Calculated properties

(CH3)2NNH2(ads) → N(CH3)2(ads) + NH2(ads) on Br-covered Mo(110), initial Br coverage 5.3 atoms nm⁻², 1.12 nm² cell; RPBE//rev-vdW-DF2 (remark: the layer rearranges into a higher form than its reference, and a lower one may exist; any barrier to entering the layer is left out); E_TS − E(gas-phase reactant): 0.84 eV
the reaction RhCl(CO)2* → Rh(CO)2* + Cl* on Rh(211) precovered with 7.5 CH3 per nm², 1.07 nm² cell; RPBE//rev-vdW-DF2 (remark: the barrier may be too high, as the path starts above the reactants' lowest state; the saddle has no imaginary mode on a rigid slab); E_TS − E(gas-phase reactant): 1.19 eV